Computed values

rhombohedral Na₂O₆TiW (R3)
functional: HSE
remark: without LO-TO splitting
top optical phonon: 972 cm⁻¹